Simulation summary

At the HISS level, FrRbAg₂Te₂ (P3̄m1) (strained +2.25% in shear between [112̄0] and [11̄00]) shows a theoretical band gap of 1.48 eV. At the r2SCAN+rVV10 level, Y₂Ag₃AuIn₂ (P4̄m2) shows a density of states within about 0.4 eV of the Fermi level of 0.347 states/eV per atom.